{"compound": "HCHO* → CH2* + O* on Cu(111)", "method": "rev-vdW-DF2", "C-O distance in the transition state (breaking bond) [Å]": 2.01, "magnitude of the transition state's imaginary frequency (rigid slab) [cm-1]": 417, "net Bader charge on the adsorbate in the transition state [e]": -1.01, "zero-point correction to the forward barrier [eV]": -0.08}